O-precovered Ru(0001) (0.25 ML, hcp sites, 2×2), surface Ru atom (bonded to 9 Ru, and to Cl of the adsorbate; 1.2 Å below the adsorbate-free surface's top heavy atom) beside intact adsorbed AlMe2Cl, coverage 0.99 × 10¹⁴ cm⁻² by r2SCAN+rVV10 → smallest bond length d(Ru–Ru) 2.58 Å, d_max(Ru–Ru) 2.73 Å, substrate–adsorbate bond distance d(Ru–Cl) 2.45 Å